DFT results

| crystal | symmetry | system | functional | surface energy σ [J m-2] |
|---|---|---|---|---|
| Ba11Sr4MgO16(112) surface | No. 139 | - | DFT (r2SCAN) | 0.70 |
| ordered CdSnAs1.5P0.5(310) surface | No. 5 | - | DFT (r2SCAN) | 0.64 |
| Hg27S26Cl(110) surface | No. 216 | - | DFT (r2SCAN) | 0.24 |
| NaCl-type InSb(311) surface | - | - | r²SCAN+rVV10 | 0.61 |
| RhGa15Ge4Sb8Te4(10-1) surface | No. 8 | - | r²SCAN+rVV10 | 0.68 |
| Zr5SnSb3(11-20) surface | No. 193 | - | DFT (r2SCAN) | 1.11 |
| Ti2CuSi2(100) surface | No. 127 | - | DFT (r2SCAN) | 1.86 |
| Sr3PbNiO6(02-21) surface | No. 167 | - | DFT (r2SCAN) | 1.10 |
| Mg3SeS2 | Cc | (010) surface | r²SCAN+rVV10 | 0.70 |
| Tb2MgIr2 | C2/c | (010) surface | DFT (r2SCAN) | 1.31 |
| Mg2BiN(20-21) surface | No. 194 | - | DFT (r2SCAN) | 0.79 |
| hexagonal Sc3In(0001) surface | - | - | DFT (r2SCAN) | 1.19 |
| murdochite-type Ni6MnO8(100) surface | - | - | DFT-PBEsol | 1.02 |
| La17Sn6RuO36(2-10) surface | No. 1 | - | DFT (r2SCAN) | 0.70 |
| SrMg9Ag3(111) surface | No. 12 | - | DFT (r2SCAN) | 0.84 |
| LaMn2B6 | Immm | (121) surface, no spin | DFT (r2SCAN) | 1.83 |
| 3R-InSe(0001) surface | - | - | r²SCAN+rVV10 | 0.13 |
| ordered CdSiAs0.5P1.5(210) surface | No. 5 | - | DFT (r2SCAN) | 0.78 |
| Ti2GeSi3 | C2221 | (101) surface | DFT-PBEsol | 1.95 |
| MgAl(HAsO4)(AsO4)·2H2O(10-2) surface | No. 4 | - | r²SCAN+rVV10 | 0.68 |
| Mg15Cd8ZnTe8Se16 | P1 | (010) surface | DFT (r2SCAN) | 0.33 |
| WPt2 | Immm | (015) surface | RPBE | 2.17 |
| Sc2Mn3Ir | C2/m | (021) surface | DFT (r2SCAN) | 1.75 |
| Pd5Au2Sb | I4/mmm | (116) surface | DFT (r2SCAN) | 1.27 |